Simulation summary

[DFT-PBEsol] α-cristobalite SiO2(101) surface with 4.9 single silanol groups per nm², band of the Si-O stretch of O bonded to Hf and Si (mixed with the Hf-O stretch of O bonded to Hf and Si; one mode per cell) at the reacting site before the step Hf-O-H* + ZnEt2 → Hf-O-ZnEt* + C2H6 (earlier: HfCl4 binds at O-H and loses Cl as HCl, then H2O replaces the grafted group's Cl with OH, releasing HCl (three times)), in-plane cell area of 1.6 nm² (remark: such values missed their lab check in r2SCAN+rVV10): harmonic frequency = 1036 1/cm
[r²SCAN molecular dynamics] HfO2(-111) (monoclinic, clean surface), recoil ejection of O from the surface, 50° off-normal (outward) kick at a random open azimuth on the outermost O atom, 2-fold O-Hf bonded to the surface, 1.31 nm² surface cell at 0 K (remark: not checked against measurements; a weaker kick sends it skimming sideways, and might free it in the end): recoil energy threshold = 16.1 eV, recoil threshold in units of the frozen-atom removal energy = 1.63